DFT results

With r²SCAN+rVV10, we obtain for UBa2Li2Se5 (C2/m) an electron effective mass along [010] of 2.7 m_0.

Calculations on spinel In2CdSe4 (Fd-3m) with r²SCAN+rVV10 shifted to the HSE06 gap yield an α at 589 nm (direct transitions only) of 5.3 per μm and an ideal PCE at 0.5 μm absorber thickness (direct transitions only) of 22.2 %.

Calculations on ScCeBr6 (P-31m) with r²SCAN+rVV10 yield a shortest Sc–Br bond length of 2.66 Å and a shortest Ce–Br bond length of 2.92 Å.

Calculations on PuSc2Tl3S6 (C2/m) with r2SCAN yield a ΔE_hull of 11 meV atom⁻¹, an atomization energy per atom of 4.51 eV atom⁻¹, a crystallographic density Dx of 6.39 g cm⁻³ and an energy of formation including the spin-orbit interaction of -1.524 eV atom⁻¹.